DFT results

- TiGe$_{2}$O$_{6}$ (C2/c): r2SCAN bulk modulus K 95 GPa
- chi-Fe$_{5}$C$_{2}$(111) surface: r2SCAN work function φ 3.93 eV
- V$_{2}$TbK$_{2}$RbO$_{8}$ (P$\bar{3}$m1): r2SCAN+rVV10 bulk modulus K 54 GPa
- lanthanum copper oxysulfide(100) surface (P4/nmm): r2SCAN surface energy σ 0.83 J m-2
- GaLaTe$_{2}$ (P2$_{1}$/m): AMSET without the carriers' screening of phonons (r2SCAN's bands fitted to HSE06's, with spin-orbit coupling) polar optical phonon (POP) fraction of intrinsic electron scattering at 900 K 94 %, AMSET n-type PF_best/PF_worst at 900 K and the optimal doping for the best axis 5.1, (S²σ)_max along the best-performing axis (n-type, T = 900 K, AMSET) 39.4 μW/(cm K²), AMSET n-type conductivity at 900 K for n = 10¹⁹ cm⁻³ 16 S/cm, electron drift mobility μ computed using AMSET at a carrier density of 10¹⁹ cm⁻³ and 900 K 10 cm²/(V s)
- Cu$_{2}$Sc (I4/mmm): r2SCAN, for the best-conducting or the mean polarisation (remark: above a zero of ε1 at 0.98 eV that is too damped to count) first plasmon energy E$_{p}$ (best-conducting or mean polarisation) 12.83 eV
- Sc5Si2S2 (Cmce): r2SCAN volume 18.1 Å³ per atom
- La2B4O9 (P-1): r2SCAN phononic thermal conductivity κ$_{ph}$ parallel to the crystallographic a axis at 300 K from the BTE at the r2SCAN level 6.52 W m⁻¹ K⁻¹, component of the lattice thermal conductivity tensor along b at 300 K (DFT-r2SCAN, BTE) 5.18 W m⁻¹ K⁻¹, c-axis κ$_{lat}$ at 300 K from first-principles Boltzmann transport (r²SCAN) 5.71 W m⁻¹ K⁻¹, phonon mean free path at 50% cumulative lattice thermal conductivity at 300 K (BTE, r2SCAN) 64.1 nm, lattice contribution to the thermal conductivity at 300 K (directional average, single isotope per element, r2SCAN + BTE) 5.67 W m⁻¹ K⁻¹, r2SCAN BTE 4ph share of heat-carrying phonon scattering at T = 300 K 2.8 %